formula; system; functional; remark; quadrupole coupling C_Q of ¹⁷O [MHz]
low-density amorphous structure of InGaZnO4 at 5.24 grams per cubic centimetre; "O atom (bonded to 1 In and 2 Ga; 2.95 Å from the defect) at an O vacancy holding one H (charge +1; as H on metal; the missing O was bonded to 1 In, 1 Ga and 1 Zn; nearest metals Ga at 1.6 Å, Zn at 2.1 Å, In at 2.5 Å, Zn at 3.0 Å and In at 3.6 Å)"; HSE06 on r2SCAN geometries; "such values missed their lab check; a learned potential made the glass"; 6.21